| compound | space group | case | method | remark | result |
|---|---|---|---|---|---|
| rhombohedral CaPS3 | R-3, No. 148 | - | HSE06+D3 | - | computed min. direct gap 3.961 eV |
| monoclinic Sr2Ag2ZrS5 (0 1 0) | C2/m, No. 12 | 3.9 Å thick | DFT-r2SCAN | - | computed min. direct gap 3.177 eV |
| YHfCoAs2 | P63mc | - | DFT-PBEsol | doubtful: the gap is so narrow that the bands may be crossed or inverted | computed min. direct gap 0.132 eV |
| K2PbSeTe | P21/m | (010) surface, 9.0 Å film | HSEsol | - | computed min. direct gap 2.372 eV |
| orthorhombic KNaPdSe2 (1 1 0) | Cmc21, No. 36 | 3.6 Å thick | DFT-HSE06 | - | computed min. direct gap 1.721 eV |
| orthorhombic CdGaNO | Pca21, No. 29 | - | HISS | - | computed min. direct gap 2.338 eV; hole effective mass mh* harmonically averaged over directions 0.540 m_e |
| thortveitite-type scandium pyrogermanate (1 1 0) | C2/m, No. 12 | 5.1 Å thick | HSEsol | - | computed min. direct gap 5.575 eV |
| triclinic VTeSe4 | P-1, No. 2 | 2D sheet, 1-layer slab | rVV10 | doubtful: the gap is so narrow that the bands may be crossed or inverted | computed min. direct gap 0.305 eV |